formula; space group; system; method; remark; maximum zone-center phonon frequency (no LO-TO splitting) [1/cm]
CdSn₄Te₅; I4; constrained to the Sn₄GeTe₅ lattice; GGA-PBEsol; without LO-TO splitting; 111
CdMgO₂; I4̄2d; -; r²SCAN; without LO-TO splitting; 550
CaAl2S4; I422; -; PET-MAD-S 1.6 (machine-learned potential); without LO-TO splitting; 523
Sc₄As₃Te; Cmmm; -; HSE; without LO-TO splitting; 285